Formula, Symmetry, System, Method, Remark, Specific surface energy [J/m^2]
SrNi2Ga2, Fddd, "(010) surface plane, 7.8 Å film", hybrid DFT (HSE06), doubtful: it includes the strain energy of another functional's geometry, 1.04